Calculated properties

Compound	Space group	Case	Functional	Remark	Average volume per atom [Å³/atom]
Ni3Ru3Sc2C2	P-4m2	biaxial ε∥ = -2%, (001) plane	MACE-MPA-0 (machine-learned potential)	-	12.3
Mn3Pt	Pm-3m	-	LAK	not the ground state; doubtful	16.1
CuAu-ordered GaInSb2	-	-	PET-OMat-S (machine-learned potential)	-	33.2
Au4SSe	Amm2	-	SevenNet-l3i5 (machine-learned potential)	-	23.7